Q: What does HSE06 give for CH occupying one S site in an unsupported 1T-phase PtS₂ monolayer (remark: a hybrid suits the metal reservoir poorly; a lower bound, as the guest's own compounds aren't counted; not checked against measurements)?
A: The E_form (neutral), Pt-rich, C from graphite and H from H₂(g) is 2.44 eV and the E_form (neutral), S-rich, C from graphite and H from H₂(g) is 3.15 eV.

Q: What does HSE06 give for chromium substituting for molybdenum in a free-standing 2H Janus MoSSe single layer (remark: a hybrid suits the metal reservoir poorly; not checked against measurements)?
A: The formation energy in the neutral charge state with bulk bcc Cr and bcc Mo as references is 1.66 eV.

Task: estimate the r²SCAN+rVV10 result for K adsorbed on free-standing single-layer GaSe (remark: depends on the cell's size; not checked against measurements).
Answer: E_f(q = 0), μ_K = μ(bcc K) -0.27 eV

Q: What does rev-vdW-DF2 give for substrate-free 1L black phosphorus (phosphorene) with one adsorbed Si atom (remark: not checked against measurements)?
A: The formation energy when neutral (from diamond-structure Si) is 1.64 eV.

Task: estimate the r²SCAN+rVV10 result for Cr on W's site in free-standing monolayer 2H-WTe2 (remark: not checked against measurements).
Answer: formation energy in the neutral charge state with bulk bcc Cr and bcc W as references 0.05 eV

Task: estimate the HSE06 result for an isolated Cl adatom on 2% biaxially compressed free-standing monolayer 2H-WSe₂ (remark: not checked against measurements).
Answer: E^f[D^0] with Cl₂(g) as the reservoir 0.64 eV

Q: What does HSE06 give for F_S in free-standing puckered monolayer GeS (remark: not checked against measurements)?
A: The neutral formation energy from F₂ gas and α-S is -1.14 eV.

Q: What does rev-vdW-DF2 give for vanadium on Mo's site beside O on Te's site in free-standing monolayer 2H-MoTe2 (remark: not checked against measurements)?
A: The formation energy when neutral (from bcc V, O2 gas, bcc Mo and solid Te) is -2.06 eV.

Q: What does HSE06 give for Ag substituting for N in free-standing single-layer h-BN (remark: a lower bound, as the guest's own compounds aren't counted; not checked against measurements)?
A: The formation energy at q = 0 under boron-rich conditions with face-centered cubic silver as the Ag source is 5.96 eV and the formation energy at q = 0 under nitrogen-rich conditions with face-centered cubic silver as the Ag source is 8.63 eV.

Q: What does r²SCAN+rVV10 give for Al_Sn in free-standing monolayer SnO (remark: not checked against measurements)?
A: The E_f(q=0) relative to fcc Al and α-Sn is -1.34 eV.

Q: What does rev-vdW-DF2 give for the adjacent Nb_W–C_S complex in free-standing monolayer 2H-WS₂ (remark: not checked against measurements)?
A: The formation energy when neutral (from bcc Nb, graphite, bcc W and α-S) is 3.23 eV.

Q: What does r²SCAN+rVV10 give for NO occupying one S site in an unsupported 1T-phase SnS₂ monolayer (remark: a lower bound, as the guest's own compounds aren't counted; not checked against measurements)?
A: The E_form (neutral), Sn-rich, N from N₂(g) and O from O₂(g) is -0.11 eV and the E_form (neutral), S-rich, N from N₂(g) and O from O₂(g) is 0.58 eV.